We ran PBEsol on ordered Sn0.5Ge0.5O2 (P2_1/m) and found that its average nearest-neighbor distance around Ge (CN = 4) is 1.911 angstrom.

We ran SCAN on WNbS3Te (Pmm2) and found that its DOS within ~0.4 eV of EF is 0.424 states/eV per atom.

We ran LDA on ordered InP0.5Sb0.5 (R3m) and found that its DOS within ~0.4 eV of EF is 0.079 states/eV per atom.

When AgMo (P2_1/m) is calculated with PBEsol (remark: doubtful), the average Fermi velocity is 4.729 10⁵ m/s.